## amorphous 1:1:2 indium-gallium-zinc oxide, O atom (bonded to 2 In and 1 Ga; 3.55 Å from the defect) at interstitial H (charge -1; as H on metal; nearest metals Zn at 1.6 Å, Zn at 1.9 Å, Zn at 2.6 Å, Ga at 2.8 Å and Zn at 3.2 Å)
r²SCAN results
remark: such values missed their lab check; a learned potential made the glass; usually not the lowest form at this charge
C_Q(¹⁷O): 5.74 MHz
electric-field-gradient (EFG) asymmetry η: 0.05

## bare W(110), etch step O2(g) → 2 O (each on 3 W) (O2 breaking its O-O bond), 1.13 nm² cell
r²SCAN+rVV10 results
remark: not checked against measurements
reactant adsorption energy before reaction (negative means binding): -1.39 eV
energy change from the separated reactants to the product: -8.95 eV

## amorphous InGaZnO4 of low density (5.24 g/cm³), O atom (neighbours Zn at 1.87 Å (which has 3 O), Zn at 1.98 Å (4 O), Zn at 2.08 Å (4 O), In at 2.20 Å (3 O); 2.55 Å from the defect) at an O vacancy (charge 0; the missing O was bonded to 3 In and 1 Zn; nearest metals In at 1.5 Å, In at 2.0 Å, Zn at 2.8 Å, In at 2.8 Å and In at 3.3 Å)
r²SCAN results
remark: not checked against measurements; a learned potential made the glass; with the core hole its sign may differ
initial-state ΔBE(O 1s) vs. the O mean in the defect-free film: 0.34 eV
O 1s binding energy shift in the initial-state approximation, relative to the same atom without the defect: 0.35 eV

## corundum (Al2O3), O_i, charge +1, spin 1/2, about C1 symmetry, nucleus: O with 4 Al at 1.88 to 1.94 Å, 2.3 Å from the atom with the most spin
HSE06 results
a_iso(¹⁷O): -7.01 MHz
anisotropic ¹⁷O hyperfine coupling constant b (A∥ = a + 2b): -6.35 MHz
electric quadrupole interaction constant eQV_zz/h of O-17: -2.72 MHz
EFG asymmetry (V_xx − V_yy)/V_zz: 0.84
spin density integrated over the atom's Voronoi cell: 0.032 electrons
local s-channel spin population (PAW-sphere projection): 0.001 electrons

## bare Rh(111) slab, surface Rh atom (bonded to 9 Rh, and to F of the adsorbate; 0.1 Å above the adsorbate-free surface's top heavy atom; one of 3 alike) beside intact adsorbed TiF4, coverage = 1.01/nm2
r²SCAN ΔSCF on r²SCAN+rVV10 geometries results
remark: its lab check passed, but had no case like this
Rh 3d5/2 XPS peak position on a Fermi-referenced binding-energy scale calibrated with one measured line: 306.97 eV
XPS chemical shift of Rh 3d5/2 from the substrate component: -0.25 eV
initial-state part of BE(Rh 3d5/2) − BE(substrate Rh 3d5/2): -0.28 eV
ΔBE_final(Rh 3d5/2) vs. substrate peak: 0.03 eV

## dissociation of adsorbed SiN(CH3)2 into adsorbed N(CH3)2 and an adsorbed Si atom on Si-terminated NiSi2(111)
RPBE//rev-vdW-DF2 results
barrier height from the adsorbed reactant to the transition state: 0.57 eV

## step in which adsorbed NH2 and adsorbed O react to give adsorbed NH and adsorbed OH on Co(0001)
optB88-vdW//rev-vdW-DF2 results
remark: not checked against measurements
Δ_rE for separately adsorbed species: -0.13 eV

## aqueous conversion of [Ni(C2O4)2(H2O)2]²⁻ (octahedral, triplet, ligand bound by 4 carboxyl O) to [Ni(C2O4)2]²⁻ (square planar, singlet, ligand bound by 4 carboxyl O), balanced by liquid water; ligand, in any protonation state: oxalate
PBE0-D3(BJ)/SMD//B3LYP-D4 with no outer waters results
remark: not checked against measurements
standard ΔG at 25 °C: 58.9 kJ mol⁻¹

## gaseous SiCl2(CO)
PBE0-D3(BJ) results
dipole moment: 2.07 D
HOMO energy, E_HOMO: -7.13 eV
calculated ΔE_HOMO-LUMO: 4.24 eV
vibrational zero-point energy: 26.5 kJ mol⁻¹
standard molar entropy at 298 K: 350 J/(mol K)
strongest infrared absorption peak, harmonic wavenumber: 2191 cm^-1

## the reaction cyclo[CH(SiH)CHCHCHCH]* → (Cp)* + SiH* on Si-terminated MnP-type RhSi(011) (axes b < a < c)
harmonic transition-state theory on r²SCAN+rVV10//rev-vdW-DF2 results
remark: the same calculation in rev-vdW-DF2 missed its lab check on barriers
lg(k_fwd/s⁻¹) at 200 °C: 6.1
lg(k_fwd/s⁻¹) at 300 °C: 7.3
lg(k_fwd/s⁻¹) at 400 °C: 8.2
lg(k_rev/s⁻¹) at 300 °C, site-normalised, unit coverages: 10.6

## CH3 adsorbed on the (0001) face of ruthenium with an existing adlayer of 1.9 EtCp/nm², supercell area of 1.59 nm²
RPBE//rev-vdW-DF2 results
remark: the same calculation in rev-vdW-DF2 missed its lab check on clean surfaces
adsorption energy, with more negative values meaning stronger binding: -1.28 eV

## substitutional N on the O site in amorphous In-Ga-O (In:Ga = 1:1), at an O site originally bonded to Ga at 1.82 Å, In at 2.03 Å, Ga at 2.11 Å, Fermi level at the conduction band minimum, against ½N2 and ½O2
HISS results
remark: a learned potential made the glass; not checked against measurements, and a related check on crystals missed; a single hole may be bound too weakly; one site in one model; includes a lasting rearrangement of the glass
defect formation energy, q = 0: 4.62 eV

## isolated system of one neutral barium atom and one neutral rhenium atom, head-on approach along the lowest potential curve found, at the stated c.m. energy
scalar-relativistic LDA results
remark: not checked against measurements
distance of closest approach r_0 at E = 300 eV: 1.010 angstrom
distance of closest approach r_0 at E = 1000 eV: 0.760 angstrom
distance of closest approach r_0 at E = 3000 eV: 0.562 angstrom

## ZnO, B_O
r²SCAN results
r_min(B–O), charge state q = +3: 1.39 angstrom
B displacement from the ideal lattice site, charge state +3: 2.60 angstrom

## monoclinic ZrO2 [P21/c], Cu on Zr's site, charge -2, spin 1/2, about C1 symmetry, nucleus: O with 4 Zr at 2.14 to 2.26 Å, 4.41 Å from the atom with the most spin
DD-PBE0 on HSE06 geometries results
a_iso(¹⁷O): -1.97 MHz
anisotropic ¹⁷O hyperfine coupling constant b (A∥ = a + 2b): -0.88 MHz
electric quadrupole interaction constant eQV_zz/h of O-17: -0.81 MHz
spin density integrated over the atom's Voronoi cell: 0.005 electrons

## gas-phase dissociation Rh(MeCp)(C2H4)2 → Rh(C2H4)2 + MeCp
PBE0-D3(BJ)//ωB97X-D3(BJ) results
remark: not checked against measurements
energy required to break the bond at T = 0 K: 3.32 eV